DFT results

## amorphous InGaZnO4 (cooled at 270 K/ps), In atom (bonded to 6 O; 2.70 Å from the defect) at interstitial H (charge +1; as a hydroxyl; nearest metals In at 2.5 Å, Zn at 2.5 Å, Zn at 2.7 Å, Zn at 2.7 Å and In at 2.7 Å)
HSE06 on r²SCAN geometries results
remark: such values missed their lab check, which had only other elements; a learned potential made the glass
quadrupole coupling C_Q of ¹¹⁵In: -209 MHz